DFT results

cubic Ir3YB (Pm-3m) by DFT (r2SCAN) => shear elastic modulus 115 GPa, Young's modulus 297 GPa
orthorhombic Ta9S5 (Aem2) by DFT (r2SCAN) => shear elastic modulus 77 GPa, Young's modulus 195 GPa
trigonal WAl2O6 (P321) by DFT (r2SCAN) => shear elastic modulus 127 GPa, Young's modulus 320 GPa
orthorhombic HfLa2Te4S (Pbam) by r²SCAN+rVV10 => shear elastic modulus 32 GPa, Young's modulus 81 GPa
triclinic VNiO3 (P-1) by DFT (r2SCAN) => shear elastic modulus 91 GPa, Young's modulus 237 GPa
monoclinic Sc7Y2SrAs2S8 (C2/m) by DFT (r2SCAN) => shear elastic modulus 57 GPa, Young's modulus 141 GPa
orthorhombic InNi3N (Cmcm) by DFT (r2SCAN) => shear elastic modulus 59 GPa, Young's modulus 156 GPa
rhombohedral Sr3As2O6 (R-3m) by DFT (r2SCAN) => shear elastic modulus 35 GPa, Young's modulus 91 GPa
monoclinic V4Al2O13 (C2/m) by DFT (r2SCAN) => shear elastic modulus 62 GPa, Young's modulus 156 GPa
orthorhombic dicobalt carbide (Co2C) (Pnnm) by DFT (r2SCAN) => shear elastic modulus 115 GPa, Young's modulus 299 GPa
trigonal TlPd3MgSb (P3m1) by r²SCAN+rVV10 => shear elastic modulus 23 GPa, Young's modulus 64 GPa
monoclinic In4Ni3 (C2/m) by DFT (r2SCAN) => shear elastic modulus 34 GPa, Young's modulus 90 GPa